DFT results

* CH2NC* + O* → CHNC* + OH* on Co(0001): rev-vdW-DF2 (remark: not checked against measurements) energy of reaction with all species adsorbed separately 0.31 eV
* formation of cyclo[C(CH3)CH2CH2CH2CH]* and H* from cyclo[C(CH3)CH2CH2CH2CH2]* on the Rh(211) facet: optB88-vdW//rev-vdW-DF2 (remark: the same calculation in rev-vdW-DF2 missed its lab check) E_a from the adsorbed reactant 0.03 eV